First-principles data

Q: What does PBEsol give for MnGaSn in I4mm (biaxially strained by +0.5% in the (001) plane)?
A: The net magnetic moment μ is 0.00 μ_B/atom.

Task: estimate the PBEsol result for CuHg2InSe4 in I-4 (biaxially strained by +1% in the (001) plane).
Answer: lowest ω_opt(Γ) (< 0 if imaginary) 29.63 1/cm

Q: What does GW (G0W0@HSE06) give for CaInICl2 in Cmc2_1?
A: The computed band gap Eg is 4.74 eV.

Q: What does WC give for Na2AgAuSe2 in P-6m2?
A: The average volume per atom is 22.5 A^3/atom.

Q: What does HSEsol give for KNa4CuO2Se in P4/mmm?
A: The computed Eg^dir is 2.838 eV.

Q: What does r²SCAN give for ZnTl2SnAs4 in I-42m (in the ZnTl2SnP4 lattice)?
A: The lowest ω_opt(Γ) (< 0 if imaginary) is 23.04 1/cm.

Task: estimate the rVV10 result for H4SnP2F2 in C2/m (biaxially strained by -2% in the (001) plane).
Answer: average volume per atom 14.4 A^3/atom

Q: What does PBEsol give for Ga5As2Sb3 in R3m?
A: The lowest ω_opt(Γ) (< 0 if imaginary) is 34.33 1/cm, the mean κ_lat (T = 300 K) is 16.61 W m⁻¹ K⁻¹, the lattice thermal conductivity κ⊥ (normal to c) at 300 K is 18.21 W m⁻¹ K⁻¹ and the orientation-averaged phonon thermal conductivity at 300 K for isotopically pure material is 16.92 W m⁻¹ K⁻¹.

Q: What does PET-OMat-S (machine-learned potential) give for Y2GeS in R-3m?
A: The K0 is 70 GPa.

Task: estimate the HSE12s result for ZnY3N in Pmmm.
Answer: average volume per atom 22.0 A^3/atom

Task: estimate the PBEsol result for Zr6C5 in C2/m.
Answer: lowest ω_opt(Γ) (< 0 if imaginary) 185.1 1/cm, dimensionless electron–phonon coupling λel-ph 0.249 and electron mean free path (EMFP) at 300 K 11.51 nm

Task: estimate the HSE06 result for Ag2ZnPbS4 in I-4 (biaxially strained by -0.5% in the (001) plane).
Answer: average volume per atom 23.9 A^3/atom